When a neutral V_Cs center in CsRhSe2 in P-3m1 (36-atom cell, chemical potentials of the pure elements) is calculated with r2SCAN meta-GGA, the formation energy E_f is 1.44 eV. We ran DFT-LDA on a neutral V_Nb center (next to 14 Nb) in InNb5 in P4/mmm (24-atom host supercell, In-rich regime) (remark: doubtful: it includes the strain energy of another functional's geometry) and found that its formation energy E_f is 4.27 eV.